Task: estimate the r2SCAN+D3(BJ) result for ZrTa₃SiGe₃Te₄ (#8).
Answer: average distance between Si and its 8 nearest neighbours 2.618 Å and average distance between Ge and its 8 nearest neighbours 2.634 Å

Q: What does r2SCAN+D3(BJ) give for ZrTa₃Si₃GeTe₄ (#8)?
A: The average distance between Si and its 8 nearest neighbours is 2.597 Å and the average distance between Ge and its 8 nearest neighbours is 2.612 Å.

Q: What does r2SCAN give for Sc₄Ga₅Si₃ (#8)?
A: The average distance between Si and its 8 nearest neighbours is 2.814 Å and the average distance between Ga and its 8 nearest neighbours is 2.810 Å.

Q: What does r2SCAN give for Sc4Ga7Si (Cm)?
A: The average distance between Si and its 8 nearest neighbours is 2.861 Å and the average distance between Ga and its 8 nearest neighbours is 2.845 Å.